Calculated properties

Compound, Space group, System, Functional, E_vac − E_CBM [eV]
Ba1 Ca2 Se3, P-3m1, "(10-11) surface plane, outermost layer a half layer of Ba, subsurface Se, from the bulk band edges", HSE06, 1.8